BeCu3S4 in P-43m was studied in MACE-MPA-0 (machine-learned potential), where its enthalpy of mixing ΔH_mix from the F-43m end members BeS and CuS equals 43.38 meV per atom.